PBE predicts that beta-TiBr3 (P63/mcm) (+3.6% biaxial strain in the (0001) plane) has a net magnetization of 0.1 μB per atom. r²SCAN predicts that IrPtGe2 (Pmn2_1, orthorhombic) (at 6 GPa) has an electronic density of states near the Fermi level (within about 0.2 eV) of 0.133 states/eV per atom. PBEsol predicts that Li8SnO6 (R-3, rhombohedral) (-1% biaxial strain in the (10-10) plane) has a theoretical minimum direct band gap of 4.174 eV. PBE gives RuRhNi (P3m1, trigonal) (on the lattice of RuCoNi) a mean nearest-neighbour (NN) spacing of 2.518 Å and an average distance from the Rh site to its 12 nearest neighbors of 2.588 Å. PBE predicts that Y12Cr6In (R-3, rhombohedral) has a formation energy per atom of 0.2 eV per atom. PET-OMat-S (machine-learned potential) gives Pb3SeTe2 (P-3m1, trigonal) an average volume per atom of 34 Å³ per atom. PBE gives CaFe2Te4 (Imma, orthorhombic) a mass density of 5.549 g/cm3, a mean nearest-neighbour (NN) spacing of 2.730 Å, a lattice parameter a of 8.032 Å, a lattice parameter b of 8.033 Å, a c-axis length of 12.28 Å and an average distance from the Te site to its 4 nearest neighbors of 2.764 Å. PBE gives body-centered cubic Na a bulk elastic modulus of 8 GPa. Measurements on it find a bulk modulus of 6.61 GPa (299 K, adiabatic). PBE gives β-Ti an electronic density of states near the Fermi level (within about 0.2 eV) of 2.306 states/eV per atom and a Fermi-surface average of vF of 2.955 10⁵ m/s. PBE predicts that W2MoO9 (Cmmm, orthorhombic) has a theoretical band gap of 0.3 eV. PBEsol predicts that Sc2Y2AlN5 (R3m, rhombohedral) (at 10 GPa) has a theoretical band gap of 0.0 eV. r²SCAN predicts that Rh3Pb2Se2 (R-3m, rhombohedral) has a formation energy per atom of -0.4 eV per atom.